formula & system & method & remark & quadrupole coupling constant C_Q of ¹¹⁵In [MHz] & electric-field-gradient (EFG) asymmetry η \\
\hline
a-InGaZnO$_{4}$ at a low density of 4.75 g/cm³ & In atom (bonded to 5 O; 3.22 Å from the defect) at interstitial H (charge -1; as H on metal; nearest metals Ga at 1.7 Å, In at 2.0 Å, In at 2.4 Å, In at 3.2 Å and Ga at 3.4 Å) & r2SCAN & such values missed their lab check, which had only other elements; a learned potential made the glass; usually not the lowest form at this charge & -100 & 0.79 \\